Q: What does PBEsol give for vanadium tungsten nickel silicide (V3WNi3Si5) [R3m, rhombohedral]?
A: The mean density of states in a window of roughly ±0.4 eV centred on E_F is 0.726 states/eV per atom, the spin polarization around the Fermi energy is 0.43 % and the maximum local spin moment is 0.417 Bohr magnetons.

Task: estimate the HSE06 result for Sn2As3O10 [Cm, monoclinic] (at the lattice parameters of Sn2P3O10).
Answer: mean density of states in a window of roughly ±0.4 eV centred on E_F 0.151 states/eV per atom

Q: What does r²SCAN+rVV10 give for scandium germanide (Sc5Ge3) [P6_3/mcm, hexagonal] (+2.4% [1-100] uniaxial strain, lateral dimensions fixed)?
A: The mean density of states in a window of roughly ±0.4 eV centred on E_F is 0.596 states/eV per atom, the elastic strain energy is 7.301 meV per atom and the σ (uniaxial, tension positive) is 4.778 GPa.

Q: What does r2SCAN give for NiSbO2 [C2221] (spins alternating (100) planes)?
A: The mean density of states in a window of roughly ±0.4 eV centred on E_F is 0.145 states/eV per atom, the maximum local spin moment is 0.998 Bohr magnetons and the relative energy E_rel (FM-initialized state taken as zero) is 19.79 meV per Ni atom.